First-principles data

r²SCAN predicts that BiAsO4 [P21/c] has a distance to the next valence band of 0.11 eV.
r²SCAN+rVV10 predicts that tetragonal Ag5GaCl8 [I-4] has a distance to the next valence band of 0.44 eV.